According to r²SCAN, cubic BaZrO<sub>3</sub> has a conduction-band effective mass of 0.51 m_0. At the mBJ level, rhombohedral ZnHfO<sub>3</sub> (R3c, No. 161) shows a conduction-band effective mass of 0.47 m_0.